At the HISS level, the (11-20) surface of CuO2Br (space group R-3m) (7.9 Å film) shows a density of states within about 0.2 eV of the Fermi level of 0.062 states/eV per atom, a spin polarisation near the Fermi level of 21.33 % and a largest spin moment on one atom of 1.025 μB.
At the DFT (PBEsol) level, the (100) surface of Co2PtNi (space group I4/mmm) (3.6 Å film) (remark: doubtful) shows a density of states within about 0.2 eV of the Fermi level of 1.397 states/eV per atom.
At the DFT (PBEsol) level, the (010) surface of NbW3Mo (space group Fmm2) (4.5 Å film) shows a density of states within about 0.2 eV of the Fermi level of 1.002 states/eV per atom.
According to HSE12s, rhombohedral SrCa2Zn2Si2(11-20) surface (space group R-3m, rhombohedral) (4.2 Å thick film) has a density of states within about 0.2 eV of the Fermi level of 0.654 states/eV per atom.
At the rVV10 level, rhombohedral PdSnSe2(11-20) surface (space group R-3m, rhombohedral) (3.9 Å thick film) shows a density of states within about 0.2 eV of the Fermi level of 0.482 states/eV per atom.
According to mBEEF, rhombohedral Y2SiSe(11-20) surface (space group R-3m, rhombohedral) (12.1 Å thick film) has a density of states within about 0.2 eV of the Fermi level of 0.261 states/eV per atom.
According to HISS, rhombohedral Hf2Ti2C3N(11-20) surface (space group R-3m, rhombohedral) (7.9 Å thick film) has a density of states within about 0.2 eV of the Fermi level of 0.191 states/eV per atom.
At the r2SCAN meta-GGA level, SrAuZn2Sn (space group I4mm) shows a density of states within about 0.2 eV of the Fermi level of 0.334 states/eV per atom.
According to TM, monoclinic Sr2In3Bi2 (space group C2/m, monoclinic) has a density of states within about 0.2 eV of the Fermi level of 0.468 states/eV per atom.
According to HSE06 hybrid DFT, tetragonal Sc3RhNi2(110) surface (space group P4/mmm, tetragonal) (4.4 Å thick film) (remark: doubtful) has a density of states within about 0.2 eV of the Fermi level of 0.517 states/eV per atom.
At the r2SCAN meta-GGA level, orthorhombic GeSi3C3Sn(010) surface (space group Amm2, orthorhombic) (13.8 Å thick film) (remark: doubtful) shows a density of states within about 0.2 eV of the Fermi level of 0.268 states/eV per atom.
According to r2SCAN+rVV10, tetragonal Ru4Ir4Ni(110) surface (space group I4/mmm, tetragonal) (11.3 Å thick film) has a density of states within about 0.2 eV of the Fermi level of 1.109 states/eV per atom.
According to HISS, monoclinic Ti2W2C3 (space group C2/m, monoclinic) has a density of states within about 0.2 eV of the Fermi level of 0.261 states/eV per atom.
At the r2SCAN meta-GGA level, rhombohedral Mn3Ge2(10-11) surface (space group R-3m, rhombohedral) (8.4 Å thick film) shows a density of states within about 0.2 eV of the Fermi level of 0.639 states/eV per atom, a spin polarisation near the Fermi level of -12.44 % and a largest spin moment on one atom of 4.079 μB.
At the HSE06 hybrid DFT level, monoclinic MoNiB2(010) surface (space group P21/m, monoclinic) (6.0 Å thick film) shows a density of states within about 0.2 eV of the Fermi level of 0.310 states/eV per atom.
At the HSE06 hybrid DFT level, rhombohedral RbPdF6(11-20) surface (space group R-3m, rhombohedral) (3.9 Å thick film) (remark: doubtful: the cells may be in different spin or electronic states, so their differences needn't come from the stated change) shows a density of states within about 0.2 eV of the Fermi level of 0.457 states/eV per atom.